Simulation summary

- CrMg$_2$SO$_8$ (No. 38): AM05 (remark: doubtful) electron band mass 2.81 m0
- AgGeP (No. 160): DFT-PBEsol (remark: doubtful) total (electronic + ionic) dielectric constant 14.0
- In$_7$N$_2$P$_4$As (No. 160): r2SCAN+rVV10 mean atomic volume 22.8 Å³ per atom
- In$_2$AsN (No. 123), P = 2 GPa: DFT-r2SCAN DOS within ~0.2 eV of E$_F$ 0.411 states/eV per atom, ⟨v$_F$⟩ 5.152 10⁵ m/s
- K$_3$FrBr$_4$ (No. 65), lattice parameters set to FrK$_3$Cl$_4$ values: PET-MAD-S 1.6 (machine-learned potential) lowest zone-center optical phonon frequency (negative if imaginary) 24.89 cm⁻¹
- HfAuZn2 (F-43m), on the lattice of HfPdZn2: optB86b-vdW DOS within ~0.2 eV of E$_F$ 0.323 states/eV per atom, ⟨v$_F$⟩ 7.133 10⁵ m/s
- CuRu$_3$Si$_2$ (No. 123): DFT-PBEsol mean atomic volume 12.4 Å³ per atom
- InLu$_3$O$_4$F$_4$ (No. 1): DFT-r2SCAN enthalpy of formation -3.67 eV/atom